| Compound | Functional | Remark | Common logarithm of an upper bound on the high-pressure-limit rate constant in s⁻¹ at 200 °C | Common logarithm of an upper bound on the high-pressure-limit rate constant in s⁻¹ at 300 °C | Common logarithm of an upper bound on the high-pressure-limit rate constant in s⁻¹ at 400 °C |
|---|---|---|---|---|---|
| gas-phase reaction [Nb(OMe)5]2 → 2 Nb(OMe)5 | a collision-limit estimate on ωB97M-V//PBE0-D3(BJ) | not checked against measurements | 5.6 | 8.3 | 10.2 |